Compound  Symmetry  Functional  Magnetization M [μ_B/atom]
BaHfN2  P63/mmc  r²SCAN+rVV10  0.00
Pt₃Ni₄CoW₄  Pmm2  r²SCAN  0.00
Si₁₆C₁₅O  Pm  r²SCANh  0.00
Cu₂SiS₃  Imm2  r²SCAN  0.00